Crystal	Space group	Method	Result
YNi3B	Imma	r2SCAN meta-GGA	electric field gradient V_zz at Y 1.05 ×10²¹ V/m²; EFG asymmetry parameter η at the Y site 0.61; electric field gradient V_zz at B -0.83 ×10²¹ V/m²; EFG asymmetry parameter η at the B site 0.37; B NQCC (absolute value) 0.812 MHz; maximum boron nuclear quadrupole resonance (NQR) frequency 0.415 MHz
Sc₆NiSi₂	No. 189	r2SCAN meta-GGA	electric field gradient V_zz at Ni 6.22 ×10²¹ V/m²; EFG asymmetry parameter η at the Ni site 0.00; Ni NQCC (absolute value) 24.4 MHz; maximum nickel nuclear quadrupole resonance (NQR) frequency 12.2 MHz; electric field gradient V_zz at Si 1.92 ×10²¹ V/m²; EFG asymmetry parameter η at the Si site 0.00